First-principles data

* RbBiSTe (R3m): vdW-DF3-opt2 formation energy -0.76 eV per atom
* Pd3Rb2Se4 (Fmmm, no. 69): GGA-PBEsol volume 26.4 Å³ per atom
* MoLi3O3F3 (R3, no. 146), at 4.5 GPa: r²SCAN static dielectric constant 8.6
* CdPb2HgSTe3 (Pm): r²SCAN-L formation energy -0.36 eV per atom
* ZrSnCl6 (R-3, no. 148), -0.8% uniaxial strain along [0001]: SOGGA lowest optical phonon at the zone centre (negative if imaginary) 51.00 cm⁻¹
* PbBaSSe (R3m, no. 160): HSE calculated band gap 2.42 eV
* AgW5 (Cmmm, no. 65), +1% biaxial strain in the (001) plane: BEEF-vdW calculated band gap 0.00 eV
* AuAsO2 (P21/m), +0.8% biaxial strain in the (001) plane: GGA-PBEsol lattice constant a 6.167 Å, lattice constant b 3.085 Å, lattice constant c 6.628 Å, density 8.659 g/cm³, mean distance to the nearest neighbour 1.920 Å, shortest distance from Au to its first shell of neighbours 2.043 Å
* ZnPt2Sc (I4/mmm, no. 139): HSE (remark: without LO-TO splitting) highest zone-center phonon frequency 273 cm⁻¹
* AgNaC2 (P4/mmm, no. 123): PBE0 bulk modulus 38 GPa
* RbCsS (P63/mmc, no. 194): GGA-PBEsol bulk modulus 18 GPa
* TiZrCa2O6 (C2/m, no. 12): LDA mean electronic relative permittivity 5.403, long-wavelength refractive index (mean over directions) 2.324
* InPtZrLi (F-43m, no. 216), -1% biaxial strain in the (001) plane: vdW-DF3-opt2 energy relative to the unstrained cell 1.785 meV/atom, mean in-plane stress, positive in tension -1.598 GPa
* GaFe5 (C2/m, no. 12): HSE bulk modulus 136 GPa
* In3ScO6 (Pmn21, no. 31): GGA-PBEsol volume 11.4 Å³ per atom
* MnSrCs2I4Br2 (I4/mmm, no. 139): HSEsol highest zone-centre vibration of the computed cell 192.8 cm⁻¹, largest spin moment on one atom 4.601 μB
* cubic CdS (F-43m, no. 216), +6.75% shear strain between [001] and [110]: r²SCAN lowest optical phonon at the zone centre (negative if imaginary) 225.7 cm⁻¹, mean electronic relative permittivity 5.542, long-wavelength refractive index (mean over directions) 2.354 [experiment: unstrained CdS (hawleyite, F-43m): refractive index = 2.5 (at 589 nm); unstrained CdS (zincblende, F-43m): electronic permittivity = 5.27]
* Zn2SeS (R3m, no. 160): GGA-PBEsol volume 17.4 Å³ per atom
* PtNi3Sc2 (R-3m, no. 166): r²SCAN (remark: without LO-TO splitting) highest zone-center phonon frequency 324 cm⁻¹
* Mg5Se3Te2 (R3m, no. 160): HSE calculated smallest direct gap 2.543 eV, hole mass (harmonic mean over directions) 0.538 m_e
* V4Hf2CN5 (P3m1, no. 156): GGA-PBEsol (remark: without LO-TO splitting) highest zone-center phonon frequency 672 cm⁻¹
* Zn3BeSe4 (I-42m, no. 121): SCAN0 volume 20.9 Å³ per atom
* Cu2Co (C2/m, no. 12): GGA-PBEsol net magnetic moment 0.53 μB per atom
* BiSbTe3 (C2/m): r²SCAN+D3(BJ) mean distance from Sb to its 6 nearest neighbours 3.091 Å, mean distance from Bi to its 6 nearest neighbours 3.141 Å
* PtTl2Br5F (I4mm, no. 107): HSE calculated band gap 2.29 eV
* AlYAs2 (P3m1, no. 156): HSE06@PBE calculated smallest direct gap 1.921 eV
* Al2GaScN4 (Cmmm, no. 65), at 4 GPa: r²SCAN mean lattice thermal conductivity at 300 K 16.66 W/(m K), mean lattice thermal conductivity at 300 K with a single isotope of each element 16.75 W/(m K)
* ZnHg4SSe4 (R3m, no. 160): Stillinger-Weber (force field) volume 26.3 Å³ per atom
* Co2ZrP2 (P-3m1, no. 164), +3% uniaxial strain along [11-20], other dimensions held: HSE (remark: without LO-TO splitting) highest zone-center phonon frequency 415 cm⁻¹
* Hf2ZrSSe5 (P3m1), on the lattice of Hf2TiSSe5: HSE06+D3(BJ) calculated band gap 0.49 eV
* Cd2MgSTe2 (P3m1, no. 156): LDA volume 29.9 Å³ per atom
* VCsS2 (C2/c, no. 15): r²SCAN (remark: doubtful) volume 30.4 Å³ per atom